First-principles data

DFT-PBEsol run on AsIn₂P [P3m1, No. 156], biaxially strained by +1% in the (0001) plane finished: strain energy = 2.079 meV atom⁻¹, mean in-plane stress (negative in compression) = 1.242 GPa
DFT-PBEsol run on Mo2Te3S, sheet, +2.4% biaxial strain in its plane finished: strain energy = 13.51 meV atom⁻¹, mean normal membrane stress (tension positive) = 2.678 N/m